Calculated properties

PET-OMat-S (machine-learned potential) run on Pd6Ge2Sb in P-62m finished: elastic constant C44 = 59.68 GPa, Poisson's ratio (Hill average) = 0.376, longitudinal speed of sound in a polycrystal = 4.274 km/s, transverse speed of sound in a polycrystal = 1.906 km/s, elastic Debye temperature = 252.9 K
PET-OMat-S (machine-learned potential) run on Rh4NiZnIn2 in P4/mmm finished: elastic constant C44 = 88.13 GPa, Poisson's ratio (Hill average) = 0.343
PBEsol run on Cd2SePo in I-42d finished: elastic constant C44 = 17.96 GPa, highest zone-centre vibration of the computed cell = 178.8 cm⁻¹, Poisson's ratio (Hill average) = 0.366, longitudinal speed of sound in a polycrystal = 3.025 km/s, transverse speed of sound in a polycrystal = 1.391 km/s, elastic Debye temperature = 146.3 K
SevenNet-0 (machine-learned potential) run on Hf2CrSi2 in P4/mbm (remark: doubtful: the cell is unstable against strain in DFT) finished: elastic constant C44 = 77.13 GPa, Poisson's ratio (Hill average) = 0.342, longitudinal speed of sound in a polycrystal = 4.910 km/s, transverse speed of sound in a polycrystal = 2.405 km/s, elastic Debye temperature = 318.4 K
PET-OMat-S (machine-learned potential) run on tungsten ruthenium silicide WRu3Si2 in P4/mmm finished: elastic constant C44 = 114.4 GPa, Poisson's ratio (Hill average) = 0.296
MACE-MPA-0+D3(BJ) (machine-learned potential) run on GaIn5Se3S3 in P3m1 finished: elastic constant C44 = 10.72 GPa, Poisson's ratio (Hill average) = 0.248
SevenNet-0 (machine-learned potential) run on Fe6Co3Pt2Ni in P4mm finished: elastic constant C44 = 80.34 GPa, Poisson's ratio (Hill average) = 0.304
MACE-MPA-0+D3(BJ) (machine-learned potential) run on Ga5NP4 in I-4 finished: elastic constant C44 = 56.15 GPa, highest zone-centre vibration of the computed cell = 433.5 cm⁻¹, Poisson's ratio (Hill average) = 0.289, Vickers hardness (empirical estimate) = 6.419 GPa, longitudinal speed of sound in a polycrystal = 5.653 km/s, transverse speed of sound in a polycrystal = 3.080 km/s
MACE-MPA-0 (machine-learned potential) run on Mo-Ru-Ni compound Mo3Ru2Ni in P-6m2 finished: elastic constant C44 = 63.54 GPa, Poisson's ratio (Hill average) = 0.380, longitudinal speed of sound in a polycrystal = 5.925 km/s, transverse speed of sound in a polycrystal = 2.607 km/s, elastic Debye temperature = 360.1 K
SevenNet-0 (machine-learned potential) run on zinc metagermanate ilmenite finished: elastic constant C44 = 13.22 GPa, Poisson's ratio (Hill average) = 0.397, longitudinal speed of sound in a polycrystal = 5.937 km/s, transverse speed of sound in a polycrystal = 2.451 km/s, elastic Debye temperature = 378.9 K
MACE-MPA-0 (machine-learned potential) run on V-Mo-Ru compound V3Mo2Ru in P4/mmm finished: elastic constant C44 = 67.44 GPa, Poisson's ratio (Hill average) = 0.351, longitudinal speed of sound in a polycrystal = 6.774 km/s, transverse speed of sound in a polycrystal = 3.241 km/s, elastic Debye temperature = 447.5 K
PET-OMat-S+D3(BJ) (machine-learned potential) run on Li4SSe in P4/mmm finished: elastic constant C44 = 32.48 GPa, Poisson's ratio (Hill average) = 0.208, longitudinal speed of sound in a polycrystal = 5.809 km/s, transverse speed of sound in a polycrystal = 3.525 km/s, elastic Debye temperature = 465.4 K
MACE-MPA-0 (machine-learned potential) run on TiSiC2 in P-4m2 finished: elastic constant C44 = 79.63 GPa, Poisson's ratio (Hill average) = 0.340, longitudinal speed of sound in a polycrystal = 8.417 km/s, transverse speed of sound in a polycrystal = 4.144 km/s, elastic Debye temperature = 608.3 K
PET-OMAD-S (machine-learned potential) run on Mg-Pd-Ga-Al compound Mg4Pd2GaAl in P-6m2 finished: elastic constant C44 = 37.57 GPa, Poisson's ratio (Hill average) = 0.281, longitudinal speed of sound in a polycrystal = 5.242 km/s, transverse speed of sound in a polycrystal = 2.893 km/s, elastic Debye temperature = 368.1 K
MACE-MPA-0 (machine-learned potential) run on MgNi6P4 in P-6m2 finished: elastic constant C44 = 40.15 GPa, highest zone-centre vibration of the computed cell = 358.9 cm⁻¹, Poisson's ratio (Hill average) = 0.344, longitudinal speed of sound in a polycrystal = 5.851 km/s, transverse speed of sound in a polycrystal = 2.857 km/s, elastic Debye temperature = 418.6 K
PET-MAD-S 1.6 (machine-learned potential) run on Hf4InC2As in P-6m2 finished: elastic constant C44 = 97.10 GPa, Poisson's ratio (Hill average) = 0.206, longitudinal speed of sound in a polycrystal = 4.875 km/s, transverse speed of sound in a polycrystal = 2.966 km/s, elastic Debye temperature = 382.3 K
SevenNet-0 (machine-learned potential) run on Ru-Ni compound Ru5Ni3 in P-6m2 finished: elastic constant C44 = 21.55 GPa, Poisson's ratio (Hill average) = 0.435, longitudinal speed of sound in a polycrystal = 5.290 km/s, transverse speed of sound in a polycrystal = 1.798 km/s, elastic Debye temperature = 259.9 K
MACE-MPA-0 (machine-learned potential) run on Mg-Hf-Ni compound Mg3HfNi4 in P4/mmm finished: elastic constant C44 = 55.80 GPa, Poisson's ratio (Hill average) = 0.295, longitudinal speed of sound in a polycrystal = 4.571 km/s, transverse speed of sound in a polycrystal = 2.466 km/s, elastic Debye temperature = 333.4 K
SevenNet-0 (machine-learned potential) run on Sr-Pt-Ga compound SrPt3Ga2 in P6/mmm finished: elastic constant C44 = 35.11 GPa, Poisson's ratio (Hill average) = 0.386, longitudinal speed of sound in a polycrystal = 3.843 km/s, transverse speed of sound in a polycrystal = 1.657 km/s, elastic Debye temperature = 209.1 K
PET-OMAD-S (machine-learned potential) run on AlIn2PAs2 in I-4m2 finished: elastic constant C44 = 38.69 GPa, Poisson's ratio (Hill average) = 0.295, Vickers hardness (empirical estimate) = 4.408 GPa, longitudinal speed of sound in a polycrystal = 4.593 km/s, transverse speed of sound in a polycrystal = 2.475 km/s, elastic Debye temperature = 279.8 K
PET-OMat-S (machine-learned potential) run on Sr-Rh-Zn compound SrRh3Zn2 in P6/mmm finished: elastic constant C44 = 53.06 GPa, Poisson's ratio (Hill average) = 0.295, longitudinal speed of sound in a polycrystal = 4.737 km/s, transverse speed of sound in a polycrystal = 2.553 km/s, elastic Debye temperature = 324.3 K
PET-OMat-S (machine-learned potential) run on Fe-Zn-Al-Ga compound FeZn2Al3Ga3 in P-62m finished: elastic constant C44 = 4.78 GPa, highest zone-centre vibration of the computed cell = 289.2 cm⁻¹, Poisson's ratio (Hill average) = 0.404
PET-MAD-S 1.6 (machine-learned potential) run on rubidium lithium mercury fluoride RbLiHgF6 in P312 finished: elastic constant C44 = 11.91 GPa, Poisson's ratio (Hill average) = 0.341, longitudinal speed of sound in a polycrystal = 3.036 km/s, transverse speed of sound in a polycrystal = 1.493 km/s, elastic Debye temperature = 192.7 K
PET-OMat-S (machine-learned potential) run on CaCs2Cl2I2 in I4/mmm finished: elastic constant C44 = 2.87 GPa, Poisson's ratio (Hill average) = 0.290, longitudinal speed of sound in a polycrystal = 2.471 km/s, transverse speed of sound in a polycrystal = 1.343 km/s, elastic Debye temperature = 127.6 K
PET-OMat-S (machine-learned potential) run on tungsten titanium oxide WTi2O6 in P-31m finished: elastic constant C44 = 73.73 GPa, Poisson's ratio (Hill average) = 0.339, longitudinal speed of sound in a polycrystal = 7.114 km/s, transverse speed of sound in a polycrystal = 3.515 km/s, elastic Debye temperature = 527.2 K
PET-OMat-S (machine-learned potential) run on W-Ru-Pt compound W2RuPt in I4/mmm finished: elastic constant C44 = 194.0 GPa, Poisson's ratio (Hill average) = 0.277, longitudinal speed of sound in a polycrystal = 5.291 km/s, transverse speed of sound in a polycrystal = 2.938 km/s, elastic Debye temperature = 393.1 K
r²SCAN run on rubidium nickel chloride Rb2NiCl5 in I4mm finished: elastic constant C44 = 9.29 GPa, largest spin moment on one atom = 0.838 μB, Poisson's ratio (Hill average) = 0.287, longitudinal speed of sound in a polycrystal = 2.938 km/s, transverse speed of sound in a polycrystal = 1.606 km/s, elastic Debye temperature = 172.9 K
PET-MAD-S 1.6 (machine-learned potential) run on Zr-Ti-Sn compound ZrTiSn in P-62m finished: elastic constant C44 = 65.38 GPa, Poisson's ratio (Hill average) = 0.305, longitudinal speed of sound in a polycrystal = 4.965 km/s, transverse speed of sound in a polycrystal = 2.629 km/s, elastic Debye temperature = 316.6 K
PET-MAD-S 1.6 (machine-learned potential) run on Hf4TaSb4 in I4/m finished: elastic constant C44 = 38.87 GPa, highest zone-centre vibration of the computed cell = 177.3 cm⁻¹, energy of mixing from Hf5Sb4 and Ta5Sb4 in the I4/m structure = -57.81 meV/atom, Poisson's ratio (Hill average) = 0.237
MACE-MPA-0+D3(BJ) (machine-learned potential) run on yttrium scandium copper oxide YScCu2O4 in P-3m1 finished: elastic constant C44 = 11.55 GPa, Poisson's ratio (Hill average) = 0.381, longitudinal speed of sound in a polycrystal = 5.935 km/s, transverse speed of sound in a polycrystal = 2.606 km/s, elastic Debye temperature = 362.3 K
PET-OMAD-S (machine-learned potential) run on Zr4GeC2S in P-6m2 finished: elastic constant C44 = 115.9 GPa, Poisson's ratio (Hill average) = 0.236, longitudinal speed of sound in a polycrystal = 6.494 km/s, transverse speed of sound in a polycrystal = 3.818 km/s, elastic Debye temperature = 504.4 K
MACE-MPA-0 (machine-learned potential) run on Co-Pt-Ni-Cu compound Co2PtNiCu4 in P3m1 finished: elastic constant C44 = 44.15 GPa, Poisson's ratio (Hill average) = 0.333, longitudinal speed of sound in a polycrystal = 4.784 km/s, transverse speed of sound in a polycrystal = 2.396 km/s, elastic Debye temperature = 346.9 K